At the r²SCAN+U level, AuCuO₂ (P2₁/c) shows a magnetic moment of 0.0 Bohr magnetons per atom.
At the r²SCAN level, Li3Ti5Co3Ni2Ge5 (I-4m2) shows a magnetic moment of 0.0 Bohr magnetons per atom.
According to r²SCAN+rVV10, AgCs₂SbSe₄ (Fddd) has a magnetic moment of 0.0 Bohr magnetons per atom.
According to HSE06+D3, O₂Rb (Immm) (remark: the magnetic order is undecided) has a magnetic moment of 0.0 Bohr magnetons per atom.
According to r²SCAN+U, NbO₈V₃ (Immm) has a magnetic moment of 0.3 Bohr magnetons per atom.
At the r²SCAN level, AgGaS₂ (Pmc2₁) shows a magnetic moment of 0.0 Bohr magnetons per atom.
At the r²SCAN level, H₃S₂Zr₂ (R3m) (remark: the magnetic order is undecided) shows a magnetic moment of 0.0 Bohr magnetons per atom.
At the r²SCAN level, L12 MnNi₃ (Pm-3m) shows a magnetic moment of 1.4 Bohr magnetons per atom. Measurements on MnNi3 (Pm-3m) find a saturation moment per atom of 1.02 μB (Cu3Au type (L1_2)).